DFT results

Calculations on TeSe3O12 (P2) (+4.5% shear deformation between [001] and [010]) with r2SCAN yield an E(ε) − E(0) of 5.621 meV per atom and a σ_shear of 3.622 GPa.